First-principles data

* triclinic ZnAl2SeS3 [P1]: r2SCAN occupation n_3d per Zn atom 10, centroid of the occupied Zn 3d PDOS (E_VBM = 0) -6.04 eV, occupation n_3p per Al atom 1.6, occupation n_4p per Se atom 4.7, centroid of the occupied Se 4p PDOS (E_VBM = 0) -1.87 eV, occupation n_3p per S atom 4.9
* monoclinic (NH4)2MgF4 [P21/c]: r2SCAN+rVV10 occupation n_2p per N atom 4.2, centroid of the occupied N 2p PDOS (E_VBM = 0) -5.49 eV, occupation n_1s per H atom 0.5, centroid of the occupied H 1s PDOS (E_VBM = 0) -5.63 eV, occupation n_2p per F atom 5.8, centroid of the occupied F 2p PDOS (E_VBM = 0) -1.11 eV
* monoclinic ordered ZrPtSn0.5Ge0.5 [Pm]: r2SCAN occupation n_4d per Zr atom 2.9, centroid of the occupied Zr 4d PDOS (E_VBM = 0) -2.29 eV, occupation n_5d per Pt atom 8.8, centroid of the occupied Pt 5d PDOS (E_VBM = 0) -3.91 eV, occupation n_5s per Sn atom 1.4, centroid of the occupied Sn 5s PDOS (E_VBM = 0) -7.66 eV
* tetragonal NdCrAsO [P4/nmm]: r2SCAN occupation n_4p per As atom 4.0, As 4p-band center vs. E_F (occupied states) -2.96 eV, occupation n_2p per O atom 4.8, O 2p-band center vs. E_F (occupied states) -3.80 eV
* Sc3WFe8 [R3m]: r2SCAN occupation n_3d per Sc atom 2.0, Sc 3d-band center vs. E_F (occupied states) -1.89 eV, occupation n_5d per W atom 5.0, W 5d-band center vs. E_F (occupied states) -2.55 eV, occupation n_3d per Fe atom 6.8, Fe 3d-band center vs. E_F (occupied states) -2.44 eV
* trigonal BaPbSn [P3m1]: r2SCAN occupation n_5p per Ba atom 5.9, centroid of the occupied Ba 5p PDOS (E_VBM = 0) -14.37 eV, occupation n_6s per Pb atom 1.7, centroid of the occupied Pb 6s PDOS (E_VBM = 0) -8.88 eV, occupation n_6p per Pb atom 3.0, centroid of the occupied Pb 6p PDOS (E_VBM = 0) -2.48 eV
* monoclinic BiTaO4 [C2/c]: r2SCAN occupation n_2p per O atom 4.9, centroid of the occupied O 2p PDOS (E_VBM = 0) -2.74 eV
* tetragonal Ba2AuGa7 [P-4m2]: r2SCAN occupation n_5p per Ba atom 5.9, Ba 5p-band center vs. E_F (occupied states) -13.53 eV, occupation n_5d per Au atom 9.6, Au 5d-band center vs. E_F (occupied states) -4.75 eV, occupation n_4s per Ga atom 1.2, Ga 4s-band center vs. E_F (occupied states) -6.30 eV